HfTa2Nb2 (R-3m), (11-20) facet, film thickness 11.7 Å by r²SCAN → density of states within about 0.2 eV of the Fermi energy 1.395 states/eV per atom